a single Cu_Ti substitution 4.2 Å below the (100) surface of TiN was studied in rev-vdW-DF2, where its Cu z-coordinate relative to the top atoms of the clean slab (positive towards vacuum) equals -4.39 Å, its Cu offset from the lattice site equals 0.15 Å, its shortest Cu–N distance equals 2.07 Å, its shortest Cu–Ti distance equals 2.89 Å, its net charge on copper (Bader partitioning) equals 0.72 e and its largest shift in a host atom's position equals 0.12 Å.